DFT results

According to rev-vdW-DF2, the reaction ZrCl4* + AlCl2* → AlCl3* + ZrCl3* on Al-terminated D023-ZrAl3(110) (remark: this method puts whole depositions too far uphill) has a ΔE_rxn (species adsorbed separately) of 0.49 eV.

At the rev-vdW-DF2 level, solid Cr(C6H5F)(CO)3 (C6H5F has SMILES Fc1ccccc1) (molecular crystal, space group P21/c, 4 formula units per primitive cell) (remark: this method missed its lab check on differences between like compounds; probably too high, as the crystal has no thermal expansion or disorder) shows a ΔS_sub(298 K, 1 bar) of 212 J/(mol K).

At the B3LYP-D4/C-PCM level, the first intermediate in the aqueous cleavage of the B-N bond of B(NH2)2-NHB(NH2)2 (a cluster model of boron nitride) by F⁻ (3 further explicit waters, etchant at 1 mol/L, associative path; at this point: adduct) shows an interatomic distance r(B-N) for the bond to the departing group of 1.521 Å, a B-F bond length (entering group) of 1.510 Å and an angle subtended at the central atom by the added group and the leaving group of 108 °.

At the harmonic transition-state theory on RPBE//rev-vdW-DF2 level, the HfSi(210) surface reaction SiBrI₂* → SiI₂* + Br* (Si-terminated slab, cell edges b < c < a) (remark: the saddle is mainly another motion than the bond's breaking; further bonds break past the saddle) shows a log10 of the forward rate coefficient in s⁻¹ at 200 °C of 11.6, a log10 of the forward rate coefficient in s⁻¹ at 300 °C of 11.8, a log10 of the forward rate coefficient in s⁻¹ at 400 °C of 11.9 and a log10 k_b (s⁻¹ per site, unit coverages) at 300 °C of 7.2.